KNiPu2S4 (Cmcm)
functional: r²SCAN
V_zz at the K nucleus: -0.64 ×10²¹ V/m²
potassium electric field gradient (EFG) asymmetry parameter: 0.12
K quadrupolar coupling constant C_Q (absolute value): 0.938 MHz
highest zero-field quadrupole resonance frequency of the K nuclei: 0.470 MHz
V_zz at the Ni nucleus: -5.09 ×10²¹ V/m²
nickel electric field gradient (EFG) asymmetry parameter: 0.85

FeON (I4/mmm)
functional: r²SCAN
V_zz at the N nucleus: -4.04 ×10²¹ V/m²
nitrogen electric field gradient (EFG) asymmetry parameter: 0.17
N quadrupolar coupling constant C_Q (absolute value): 2.00 MHz
highest zero-field quadrupole resonance frequency of the N nuclei: 1.58 MHz

Y2Rh3Ir2B4 (Fmmm)
functional: r²SCAN
V_zz at the Y nucleus: 7.71 ×10²¹ V/m²
yttrium electric field gradient (EFG) asymmetry parameter: 0.78
V_zz at the B nucleus: 1.00 ×10²¹ V/m²
boron electric field gradient (EFG) asymmetry parameter: 0.63
B quadrupolar coupling constant C_Q (absolute value): 0.980 MHz
highest zero-field quadrupole resonance frequency of the B nuclei: 0.521 MHz

TaNi5Pt6 (Cmmm)
functional: r²SCAN
V_zz at the Ta nucleus: -7.65 ×10²¹ V/m²
tantalum electric field gradient (EFG) asymmetry parameter: 0.74
Ta quadrupolar coupling constant C_Q (absolute value): 586 MHz
highest zero-field quadrupole resonance frequency of the Ta nuclei: 118 MHz

Sr2Rh4ZnGa3 (P-4m2)
functional: r²SCAN
V_zz at the Sr nucleus: -0.83 ×10²¹ V/m²
strontium electric field gradient (EFG) asymmetry parameter: 0.07
Sr quadrupolar coupling constant C_Q (absolute value): 6.15 MHz
highest zero-field quadrupole resonance frequency of the Sr nuclei: 1.02 MHz
V_zz at the Zn nucleus: 1.17 ×10²¹ V/m²
zinc electric field gradient (EFG) asymmetry parameter: 0.00

La2SiN3 (Cmce)
functional: r²SCAN
V_zz at the Si nucleus: -1.41 ×10²¹ V/m²
silicon electric field gradient (EFG) asymmetry parameter: 0.21

La6Rh3Cu (P21/m)
functional: r²SCAN
V_zz at the Cu nucleus: -1.98 ×10²¹ V/m²
copper electric field gradient (EFG) asymmetry parameter: 0.50
Cu quadrupolar coupling constant C_Q (absolute value): 10.5 MHz
highest zero-field quadrupole resonance frequency of the Cu nuclei: 5.47 MHz

ScIn5 (Cmmm)
functional: r²SCAN
V_zz at the Sc nucleus: -0.38 ×10²¹ V/m²
scandium electric field gradient (EFG) asymmetry parameter: 0.43
Sc quadrupolar coupling constant C_Q (absolute value): 2.02 MHz
highest zero-field quadrupole resonance frequency of the Sc nuclei: 0.425 MHz